At the r2SCAN meta-GGA level, Cu at the Σ9 (221)[1-10] symmetric tilt grain boundary in fcc Ir (substituting on the most compressed Ir site, one solute atom per 0.89 nm²) (remark: this method missed its lab check) shows an E_seg vs. substitutional solute in bulk Ir (E_seg < 0: segregation favored) of -0.17 eV. At the r2SCAN meta-GGA level, cobalt at the coincidence-lattice interface of iridium (111) with the oxygen-terminated (0001) face of α-quartz SiO2 (solute in place of Ir, 0.7 Å away from the interface plane, areal density one solute per 0.83 nm², 13:4 cell matching, rotation angle 13.9°, SiO2 in-plane strains of -0.4% and -0.4%) (remark: not checked against measurements; an idealized interface, with no sites tried inside the SiO2; the partner has distorted) shows an E_seg vs. substitutional solute in bulk Ir (E_seg < 0: segregation favored) of -0.72 eV. At the r2SCAN meta-GGA level, S at the coincidence interface of Ir(111) with N-terminated TiN(111) (substituting on the most open Ir site, one solute atom per 1.02 nm², matched at 16:13 surface cells, rotated by 13.9°, TiN strained by 0.8% and 0.8%) (remark: not checked against measurements; an idealized interface, with no sites tried inside the TiN; the solute relaxes over 1 Å off that site) shows an E_seg vs. substitutional solute in bulk Ir (E_seg < 0: segregation favored) of -2.56 eV.